First-principles data

| Compound | Space group | Case | Theory | Remark | Result |
|---|---|---|---|---|---|
| epsilon-indium monoselenide | - | Re_{In} (site 1 of 2), with 25% rhenium | HSE06+D3(BJ) | - | theoretical gap between the highest occupied and lowest unoccupied levels 0.000 eV; total spin moment per cell 0.000 μB; largest atomic spin magnetic moment 0.000 μB |
| ScNi2B | P3212 | - | HSE06 hybrid DFT | - | theoretical gap between the highest occupied and lowest unoccupied levels 0.000 eV |
| 21R-silicon carbide | - | Mn_{Si} (site 1 of 7), with 14.3% manganese | HSE06 hybrid DFT | - | theoretical gap between the highest occupied and lowest unoccupied levels 0.000 eV; total spin moment per cell 3 μB; largest atomic spin magnetic moment 3.179 μB |
| AgC4NH3I | P-1, triclinic | Al_{C} (site 3 of 4), substitution level 1/16 | DSH | - | theoretical gap between the highest occupied and lowest unoccupied levels 2.591 eV; total spin moment per cell 1 μB; largest atomic spin magnetic moment 0.257 μB |
| IrTiP | P31m, trigonal | S_{P} (9-fold site), substitution level 1/9 | HSE06 hybrid DFT | - | theoretical gap between the highest occupied and lowest unoccupied levels 0.000 eV |
| tetradymite-type Bi2Te2Se | R-3m | Hf substituting for Bi, 1 in 14 | HSE06+D3(BJ) | - | theoretical gap between the highest occupied and lowest unoccupied levels 0.000 eV |
| beta-GaSe | P63/mmc | Ge substituting for Se, 1 in 16 | HSEsol | - | theoretical gap between the highest occupied and lowest unoccupied levels 0.726 eV |
| Li2GeZrSe4 | P2/m, monoclinic | P_{Se} (next to 2 Ge, 3 Li and 1 Zr), with 25% phosphorus | r2SCAN meta-GGA | - | theoretical gap between the highest occupied and lowest unoccupied levels 0.000 eV |
| In4P2AsSb | P3m1, trigonal | - | HISS | - | theoretical gap between the highest occupied and lowest unoccupied levels 0.189 eV |
| InAl4BAs6 | P3m1 | S substituting for As (site 4 of 6), 1 in 24 | r2SCAN meta-GGA | - | theoretical gap between the highest occupied and lowest unoccupied levels 0.000 eV |
| Hg6CdTe7 | R3m, rhombohedral | neutral Hg_{i}, supercell of 42 atoms | HSE06 hybrid DFT | - | theoretical gap between the highest occupied and lowest unoccupied levels 0.052 eV; largest atomic spin magnetic moment 0.000 μB |
| FeK3O2 | P41212, tetragonal | N_{O}, substitution level 1/8 | HSE06 hybrid DFT | - | theoretical gap between the highest occupied and lowest unoccupied levels 1.528 eV; total spin moment per cell 11 μB; largest atomic spin magnetic moment 2.941 μB |
| AgCuCdSiS4 | I-4 | Sb substituting for S, 1 in 16 | r2SCAN meta-GGA | - | theoretical gap between the highest occupied and lowest unoccupied levels 0.000 eV |
| RbGeVCl6 | P312, trigonal | neutral Ge_{i}, supercell of 27 atoms | GGA-PBEsol | - | theoretical gap between the highest occupied and lowest unoccupied levels 0.042 eV |
| AlIn2PSb2 | P3m1, trigonal | Cd_{In} (site 3 of 4), substitution level 1/16 | HSE06 hybrid DFT | - | theoretical gap between the highest occupied and lowest unoccupied levels 0.000 eV |
| ordered GaTe0.25Se0.75 | P21/m, monoclinic | neutral Se_{Ga} (site 1 of 4), supercell of 32 atoms | HSE06+D3(BJ) | - | theoretical gap between the highest occupied and lowest unoccupied levels 0.722 eV; total spin moment per cell 1 μB; largest atomic spin magnetic moment 0.391 μB |
| In8PAs3Sb4 | Pmm2, orthorhombic | Mg_{In} (site 8 of 8), substitution level 1/16 | r2SCAN meta-GGA | - | theoretical gap between the highest occupied and lowest unoccupied levels 0.000 eV |
| PdTiSi | Pnma, orthorhombic | Mn_{Ti}, with 25% manganese | BLYP | doubtful: the moment doesn't fit the electron count, so bands are partly filled on this k-mesh | theoretical gap between the highest occupied and lowest unoccupied levels 0.000 eV |
| Nb6Ta2AsP7 | Amm2, orthorhombic | neutral Vac_{Nb} (site 4 of 4), supercell of 32 atoms | r2SCAN meta-GGA | - | theoretical gap between the highest occupied and lowest unoccupied levels 0.000 eV |
| ordered Hf0.8Ti0.2S2 | P-3m1, trigonal | neutral Vac_{S} (site 2 of 5), supercell of 45 atoms | HSE06+D3(BJ) | - | theoretical gap between the highest occupied and lowest unoccupied levels 0.299 eV; total spin moment per cell 2 μB; largest atomic spin magnetic moment 0.549 μB |
| PdPtTe2Se2 | Pc, monoclinic | neutral Pd_{Te} (next to 1 Pd, 2 Pt and 1 Se), supercell of 24 atoms | HSE06 hybrid DFT | - | theoretical gap between the highest occupied and lowest unoccupied levels 0.000 eV |
| SnCdCu2Te4 | I-42m, tetragonal | Zn_{Cd}, substitution level 1/4 | HISS | - | theoretical gap between the highest occupied and lowest unoccupied levels 0.892 eV |
| Pd8ON15 | P1, triclinic | far configuration | r2SCAN+rVV10 | - | theoretical gap between the highest occupied and lowest unoccupied levels 0.000 eV |
| Cd7S4Se2Te | R3m, rhombohedral | neutral S_{Se} (site 2 of 2), supercell of 42 atoms | DFT-LDA | - | theoretical gap between the highest occupied and lowest unoccupied levels 0.000 eV |